formula, space group, case, functional, result
HfGeSe4, I41/a, -, GGA-PBEsol, lowest optical phonon frequency at Γ (imaginary shown as negative) 50.90 cm^-1
Y3LiAl2, P4/mmm, on the lattice of Sc3LiAl2, r²SCAN, lowest optical phonon frequency at Γ (imaginary shown as negative) 98.03 cm^-1
Na2TlPO4, "Imm2, No. 44", -, r²SCAN, "lowest optical phonon frequency at Γ (imaginary shown as negative) -110.3 cm^-1; orientationally averaged electronic relative permittivity εr,∞ 3.116; polarization-averaged long-wavelength refractive index 1.765"
SnCdSe2, "P6_3mc, No. 186", on the lattice of SnZnSe2, r2SCAN+rVV10, lowest optical phonon frequency at Γ (imaginary shown as negative) 22.76 cm^-1
SrCa3Zn2, "P4mm, No. 99", -, GGA-PBEsol, lowest optical phonon frequency at Γ (imaginary shown as negative) 47.24 cm^-1
Al5As2Sb3, "R3m, No. 160", -, r²SCAN, lowest optical phonon frequency at Γ (imaginary shown as negative) 42.54 cm^-1
foordite tin niobate, -, -4.5% biaxial strain in the (001) plane, r²SCAN, "lowest optical phonon frequency at Γ (imaginary shown as negative) 54.52 cm^-1; orientationally averaged electronic relative permittivity εr,∞ 6.468; polarization-averaged long-wavelength refractive index 2.543"
Mg2LiInSe4, Cm, -, GGA-PBEsol, lowest optical phonon frequency at Γ (imaginary shown as negative) 44.01 cm^-1
In2SnS, I-42d, +0.75% biaxial strain in the (001) plane, GGA-PBEsol, lowest optical phonon frequency at Γ (imaginary shown as negative) 37.29 cm^-1
BaS2, Immm, -, GGA-PBEsol, lowest optical phonon frequency at Γ (imaginary shown as negative) 95.89 cm^-1
C6N4 (tetracyanoethylene), "P2_1/c, No. 14", at 2 GPa, r2SCAN+D3(BJ), lowest optical phonon frequency at Γ (imaginary shown as negative) 57.07 cm^-1
ZnGePAs, "R3m, No. 160", -, LDA, lowest optical phonon frequency at Γ (imaginary shown as negative) 66.64 cm^-1
Ni2Zn2Ge, P-3m1, -, GGA-PBEsol, "lowest optical phonon frequency at Γ (imaginary shown as negative) 122.7 cm^-1; phonon resistivity ρph perpendicular to c at T = 300 K 7.793 uOhm cm; ρc (phonon-limited, 300 K) 13.26 uOhm cm; electron-phonon coupling strength λ 0.297; electron mean free path at 300 K 10.51 nm"
Cd3Se2Te, P3m1, -1.5% biaxial strain in the (0001) plane, SevenNet-0 (machine-learned potential), lowest optical phonon frequency at Γ (imaginary shown as negative) 17.61 cm^-1
Pd3Sn, Pmmn, on the lattice of Ag3Sn, PET-OMAD-S (machine-learned potential), lowest optical phonon frequency at Γ (imaginary shown as negative) 53.30 cm^-1
2H-tungsten disulfide, -, +6.75% shear strain between [0001] and [1-100], rev-vdW-DF2, lowest optical phonon frequency at Γ (imaginary shown as negative) 17.62 cm^-1
LaYV2O8, I-4, -, r²SCAN, "lowest optical phonon frequency at Γ (imaginary shown as negative) 117.6 cm^-1; orientationally averaged electronic relative permittivity εr,∞ 4.554; polarization-averaged long-wavelength refractive index 2.134; optical anisotropy Δn (ne − no) -0.080"
CoPt2Cu, Pmmm, -, SevenNet-0 (machine-learned potential), lowest optical phonon frequency at Γ (imaginary shown as negative) 67.27 cm^-1
β-molybdenum digermanide, "I4/mmm, No. 139", -, LDA, lowest optical phonon frequency at Γ (imaginary shown as negative) 195.1 cm^-1
antimonselite (antimony selenide), -, -3% biaxial strain in the (010) plane, r2SCAN+D3(BJ), lowest optical phonon frequency at Γ (imaginary shown as negative) 19.86 cm^-1
InVO4 (indium vanadate), "F-43m, No. 216", -, GGA-PBEsol, lowest optical phonon frequency at Γ (imaginary shown as negative) -52.70 cm^-1
RhPt, "P4/mmm, No. 123", -, LDA, lowest optical phonon frequency at Γ (imaginary shown as negative) 165.8 cm^-1
YV2Ga2, "I4/mmm, No. 139", -, GAM, lowest optical phonon frequency at Γ (imaginary shown as negative) 145.3 cm^-1
Sc3O4Br, "P4/mmm, No. 123", -, GGA-PBEsol, "lowest optical phonon frequency at Γ (imaginary shown as negative) -58.03 cm^-1; orientationally averaged electronic relative permittivity εr,∞ 5.071; polarization-averaged long-wavelength refractive index 2.252; optical anisotropy Δn (ne − no) -0.280"